Simulation summary

PBEsol run on Cs1 Rh1 Se2 (space group #160), (112̄0) facet, 7.8 Å thin film finished: surface energy per unit area = 0.52 J/m2
LDA run on Au1 Ba1 Bi2 Pt1 (space group #11), (0 1 0) facet, 9.8 Å thin film (remark: doubtful: it includes the strain energy of another functional's geometry) finished: surface energy per unit area = 0.85 J/m2
r²SCAN run on Al3 Ru5 Ti2 (space group #10), (1 1 0) facet, 11.1 Å thin film finished: surface energy per unit area = 2.88 J/m2
MACE-MPA-0 (machine-learned potential) run on Br2 Cl4 Cs2 Zr1 (space group #12), (1 1 0) facet, 12.7 Å thin film finished: surface energy per unit area = 0.10 J/m2
r²SCAN run on Au1 Br6 Cs2 Mn1 (space group #139), (1 0 0) facet, 15.4 Å thin film finished: surface energy per unit area = 0.13 J/m2
HSE06 run on Mg2YAs2 (space group P-3m1), (0001) surface, 13.7 Å film (remark: doubtful: it includes the strain energy of another functional's geometry) finished: surface energy per unit area = 0.67 J/m2
HSE06 run on scandium digermanide (space group #63), (0 0 1) facet, 9.4 Å thin film (remark: doubtful: it includes the strain energy of another functional's geometry) finished: surface energy per unit area = 1.21 J/m2
r²SCAN run on Ca1 La2 P1 (space group #166), (112̄0) facet, 6.0 Å thin film finished: surface energy per unit area = 0.79 J/m2
optB86b-vdW run on CaPt2AlSi (space group P4/nmm), (100) surface, 16.5 Å film (remark: doubtful: it includes the strain energy of another functional's geometry) finished: surface energy per unit area = 1.32 J/m2
r²SCAN run on aluminum oxide (space group #15), (0 0 1) facet, 11.6 Å thin film finished: surface energy per unit area = 1.59 J/m2 [experimental value: Al2O3 (phase not stated): mean surface energy 0.9 J/m²]
PBEsol run on Cl3 K2 Tl1 (space group #71), (0 0 1) facet, 13.3 Å thin film finished: surface energy per unit area = 0.26 J/m2
PBEsol run on Ag1 Al1 (space group #129), (1 0 0) facet, 4.3 Å thin film finished: surface energy per unit area = 1.19 J/m2
MACE-MPA-0 (machine-learned potential) run on S3 Se1 Sn1 W1 (space group #44), (1 1 0) facet, 15.3 Å thin film finished: surface energy per unit area = 0.25 J/m2
PET-OMat-S (machine-learned potential) run on As2 Ni8 Sn1 (space group #2), (1 0 0) facet, 4.1 Å thin film finished: surface energy per unit area = 1.31 J/m2
HSE06 run on V2IrC (space group R3m), (11-20) surface, 7.1 Å film (remark: doubtful: it includes the strain energy of another functional's geometry) finished: surface energy per unit area = 3.41 J/m2
HSE12s run on As2 In2 Mg1 (space group #194), (0001) facet, 8.6 Å thin film (remark: doubtful: it includes the strain energy of another functional's geometry) finished: surface energy per unit area = 0.90 J/m2
SG4 run on Al1 Ti2 (space group #189), (101̄0) facet, 4.3 Å thin film (remark: doubtful: it includes the strain energy of another functional's geometry) finished: surface energy per unit area = 1.92 J/m2
SevenNet-l3i5 (machine-learned potential) run on Ca6NiSb2 (space group P-62m), (10-10) surface, 21.4 Å film finished: surface energy per unit area = 0.38 J/m2
LDA run on Ca3 Ga2 Pt4 (space group #12), (0 0 1) facet, 16.9 Å thin film (remark: doubtful: it includes the strain energy of another functional's geometry) finished: surface energy per unit area = 1.14 J/m2
MS-B86bl run on Al5 Ir4 Nb1 (space group #123), (1 1 0) facet, 8.4 Å thin film (remark: doubtful: it includes the strain energy of another functional's geometry) finished: surface energy per unit area = 2.19 J/m2
PBEsol run on Al1 Pd2 (space group #62), (1 0 0) facet, 10.8 Å thin film finished: surface energy per unit area = 1.89 J/m2
PET-OMAD-S (machine-learned potential) run on P1 Pd1 Sr1 (space group #109), (1 0 0) facet, 8.4 Å thin film finished: surface energy per unit area = 0.94 J/m2
PET-OMAD-S (machine-learned potential) run on Ag1 Ca1 Ga1 Mg1 (space group #216), (1 1 0) facet, 7.3 Å thin film finished: surface energy per unit area = 0.69 J/m2
optB88-vdW run on Hf2 Mg1 O5 (space group #63), (0 0 1) facet, 15.5 Å thin film (remark: doubtful: it includes the strain energy of another functional's geometry) finished: surface energy per unit area = 1.89 J/m2